When tricarbonyl(2,3-dimethylbutadiene)ruthenium adsorbed on a full inhibitor layer of acetylacetone (enol) (bound by Hacac → C5H7O2* + ½ H2; 3.4 per nm²), less one molecule per cell, on TiN(100) (clean surface) (supercell area of 1.78 nm²) is calculated with rev-vdW-DF2//r2SCAN+rVV10 (remark: not checked against measurements; its electronic state is in doubt), the non-dissociative adsorption energy (negative if bound) is -0.39 eV.
We ran r2SCAN+rVV10//rev-vdW-DF2 on boron nitride (space group P-6m2) (remark: not checked against measurements) and found that its E$_{form}$ (from α-boron and N₂ gas) is -1.40 eV/atom.
When thermal ALD of Rh on Rh(111) from Rh(MeCp)(chd), then CH3CH(CH3)OH (doses: 10 Pa for 2 s then 100 Pa for 10 s, with 5 s purges, chd: 1,3-cyclohexadiene) is calculated with a mean-field microkinetic model on rev-vdW-DF2 (worse than guessing on published processes) (remark: this model missed its lab check; the model has no sink for the precursor's carbon, so any that stays limits growth; no growth of Rh, with solid C favoured; that may be false, as this functional puts deposition too far uphill), the net areal density of Rh atoms added per cycle at 100 °C is 0.00 atoms/nm², the net areal density of Rh atoms added per cycle at 200 °C is 0.00 atoms/nm², the net areal density of Rh atoms added per cycle at 300 °C is 0.00 atoms/nm² and the net areal density of Rh atoms added per cycle at 400 °C is 0.00 atoms/nm².
When dissociative electron ionisation of an isolated TeO(OH)$_2$ molecule giving neutral Te(OH)$_2$, O⁺ and 2 outgoing electrons is calculated with CCSD(T)//ωB97X-D3(BJ) (remark: not checked against measurements), the E$_{th}$ (thermochemical, 0 K) is 17.72 eV.